Calculated properties

La2Zr2O7 (C2/m, #12), at T = 300 K
functional: r2SCAN meta-GGA
third-order anharmonic force in classically sampled thermal configurations as a percent of the harmonic force: 15
percentage contribution of four-phonon processes to the scattering of heat-carrying phonons: 9
coherence contribution to lattice thermal conductivity in percent: 6